First-principles data

NO adsorbed on amorphous SiO2 functionalized with Si-CH3 groups at 4.1 per nm², adsorbed as the whole molecule, 0.69 per square nanometre; r2SCAN+rVV10 (remark: one small patch, and a learned potential made the glass; at best metastable, as a reacted form is lower in r2SCAN+rVV10); E_def,surf: 0.00 eV; adsorbate distortion energy: 0.00 eV; adsorbate-surface interaction energy relative to the deformed fragments: -0.24 eV; adsorption energy contribution from nonlocal vdW correlation: -0.17 eV; ΔE_ZPE on adsorption: 0.02 eV; highest harmonic vibrational frequency of the adsorbate: 1943 cm-1